Simulation summary

Cs2KCoC6N6 (space group Fm-3m) was studied in PET-OMat-S (machine-learned potential), where its incompressibility equals 18 GPa.

Within MACE-MPA-0 (machine-learned potential), Cr2TaNbC4 (space group P2/m) is found to have an incompressibility of 277 GPa.

Ba$_4$SbO$_6$ (space group R$\bar{3}$c, no. 167) was studied in MACE-MPA-0 (machine-learned potential), where its incompressibility equals 64 GPa.

CuIr$_3$Cr$_2$ (space group P4/mmm, no. 123) was studied in SevenNet-0 (machine-learned potential), where its incompressibility equals 233 GPa.

Sc$_2$La$_8$Sb$_2$SeS$_3$ (space group C2/m, no. 12) was studied in PET-OMat-S (machine-learned potential), where its incompressibility equals 51 GPa.

CsInSe3 (space group Cc) was studied in PET-OMAD-S (machine-learned potential), where its incompressibility equals 11 GPa.

tetracyanoethylene (space group P2$_1$/c, no. 14) was studied in HSE06+D3(BJ), where its incompressibility equals 8 GPa.

Within GFN1-xTB (tight binding), Pd$_7$Ir (space group Fm$\bar{3}$m, no. 225) is found to have an incompressibility of 158 GPa.